Simulation summary

Li2Mn3F8 (P-1) by r2SCAN+U -> calculated direct band gap 4.19 eV